We ran DFT (PBE) on a (011)-oriented surface of La₃Ru in Pnma, #62 and found that its electron work function is 2.59 eV.

We ran VASP (mBJ) on a system of composition Ga₂In₂As₃Sb and found that its radiative coefficient B is 0.211 10⁻¹⁰ cm³/s, its log₁₀ of the direct e-e-h Auger–Meitner coefficient Cn is -27.16 cm⁶/s and its energy of the lowest X or L valley above the Γ valley is 0.451 eV.

We ran r2SCAN meta-GGA on a (001)-oriented surface of BaRu₂Ge₂ in I4/mmm, #139 and found that its electron work function is 1.50 eV.

We ran DFT (PBE) on CaLaTa₂N₄ in P2/m, #10 and found that its formation energy from the elements is -1.19 eV/atom.

We ran r2SCAN meta-GGA on SrTbAl₄ in R3̄m, #166 (remark: 4f moments left out) and found that its net spin moment is 0.00 μB per atom.

When Ge grown at 900 °C and doped with Ga to 10^20.17 cm⁻³ is calculated with HSE (25% exact exchange in Si, 33% in Ge) defect energies in mass action (remark: in holes, at the solubility limit), the log10 doping limit (cm⁻³) is 20.72.

When CuGaSe₂ containing 10^19.5 Be atoms/cm³, grown at 950 °C, anion richness 0.7 (0 = anion-poor, 1 = anion-rich) and copper share 1 is calculated with our DFT code (r2SCAN), the common logarithm of the number of holes per cubic centimeter is 20.91, the log₁₀ of the concentration of compensating charges in cm⁻³ is 17.76 and the chemical potential excess over saturation is -0.449 eV.

We ran DD-r2SCANH on zircon-type scandium(III) phosphate and found that its difference between the lowest direct and fundamental band gaps (E_dir − Eg) in DD-r2SCANH is 0.29 eV.

When the (001) surface of tetragonal BiOCl in P4/nmm is calculated with HSE06, with the vacuum from r2SCAN+rVV10, the HSE06 ionisation potential (IP) for the lowest-energy facet is 8.19 eV and the HSE06 electron affinity is 4.62 eV.

We ran r2SCAN meta-GGA on a (001)-oriented surface of BaPtCd in Pnma, #62 and found that its electron work function is 3.27 eV.

We ran golden rule with model ε(q) on k·p from HSE with spin-orbit coupling, exact exchange interpolated by composition on In₄As₃Sb (strain: −1%) and found that its log10 of the direct hole Auger coefficient Cp is -25.83 cm⁶/s.

When a crystal of SnSe grown at anion share 1 and a temperature of 300 °C, with sodium doping of 10^18.41 per cm³ is calculated with VASP (PBEsol with hybrid band edges) (remark: in holes, at the solubility limit), the log10 doping limit (cm⁻³) is 19.42.

When BaAl₄ in I4/mmm, #139 is calculated with r2SCAN+rVV10, the density ρ is 3.48 g/cm^3, the ΔE vs. competing phases is -104 meV atom⁻¹, the cohesive energy (E_coh) is 3.73 eV/atom and the DOS at the Fermi level is 0.23 per eV per atom. Experimentally, it has a density of 3.54 g/cm³ (X-ray density).

We ran HSE06 hybrid DFT on LuOBr (lutetium oxide bromide) in P4/nmm, #129 and found that its theoretical minimum direct band gap is 5.50 eV.

When the Si(O)(O)–S–Si dimer terminated by H₃C (left) and OH (right) under +0.5% strain is calculated with VASP (PBE, initial state), the oxygen 1s binding-energy shift ΔEB is 0.04 eV and the shift in 2p binding energy of the Si atom on the right is 0.71 eV.

We ran PET-MAD, by classical dynamics on KCuSc2S4 in R3m (element: Cu, temperature: 600, vacancies: 0) and found that its activation energy of copper self-diffusion in the pristine crystal from universal-potential molecular dynamics is 0.24 eV.

We ran r2SCAN meta-GGA on C15 SrIr₂ and found that its cell volume per atom is 19.0 Å3/atom.

We ran r2SCAN+rVV10 on a (101)-oriented surface of KH₄F₅ in I4̄2m, #121 and found that its surface energy σ is 0.16 J m⁻².

We ran DD-r2SCANH with spin-orbit coupling on Cs4Mo3O10(OH)2 in P1 and found that its difference between the lowest direct and fundamental band gaps (E_dir − Eg) in DD-r2SCANH is 0.07 eV.

We ran r2SCAN+rVV10 on TlMg₂H₂F₇ in Amm2, #38 and found that its cell volume per atom is 12.4 Å3/atom.

We ran r2SCAN meta-GGA on BeGa₂Se₄ in I4̄, #82 and found that its density ρ is 4.91 g/cm^3, its ΔE vs. competing phases is -8 meV atom⁻¹ and its cohesive energy (E_coh) is 3.58 eV/atom.

We ran DFT (PBE) on YThN₂ in R3̄m, #166 and found that its net spin moment is 0.00 μB per atom.

When SnO, doped with 10^19.6 cm⁻³ Li, grown at 700 °C with anion share 1 and 10^0 bar of hydrogen is calculated with our DFT code (r2SCAN) (remark: hydrogen from H2 or its compound with the anion, whichever gives it the lower chemical potential; in holes, at the solubility limit), the log10 doping limit (cm⁻³) is 20.23.

We ran DFT (PBEsol) on NpCu₄Al₈ in I4/mmm, #139 and found that its ΔE(f → empty bands) in the Hubbard-I limit is 0.7 eV.